Computed values

Ba$_3$MoN$_4$ in P$\bar{4}$2$_1$c by r2SCAN => calculated density 5.88 g/cc, energy relative to the most stable decomposition products 138 meV/atom, cohesive energy 4.81 eV atom⁻¹
CuIn$_4$Se$_6$ in P1 by r2SCAN => calculated density 5.21 g/cc, energy relative to the most stable decomposition products 31 meV/atom, cohesive energy 3.22 eV atom⁻¹
Tl$_2$Sb$_2$O(PO$_4$)$_2$ in P2$_1$ by r2SCAN => calculated density 5.33 g/cc, cohesive energy 4.58 eV atom⁻¹
V$_2$WO$_8$ in Cmm2 by r2SCAN+rVV10 => calculated density 4.91 g/cc, energy relative to the most stable decomposition products 41 meV/atom, cohesive energy 6.13 eV atom⁻¹
HfBeAs2 in P3m1 by r2SCAN+rVV10 => calculated density 7.48 g/cc, energy relative to the most stable decomposition products 61 meV/atom, cohesive energy 4.80 eV atom⁻¹, N(E$_F$) 0.14 per eV per atom
indium oxybromide in I4/m by r2SCAN+rVV10 => calculated density 5.69 g/cc, energy relative to the most stable decomposition products 88 meV/atom, cohesive energy 3.75 eV atom⁻¹
GaBCH$_3$F$_3$ in P$\bar{3}$m1 by r2SCAN+D4 => calculated density 1.99 g/cc, energy relative to the most stable decomposition products 96 meV/atom
LaIn$_5$I$_8$ in I$\bar{4}$ by r2SCAN+rVV10 => calculated density 5.37 g/cc, cohesive energy 2.92 eV atom⁻¹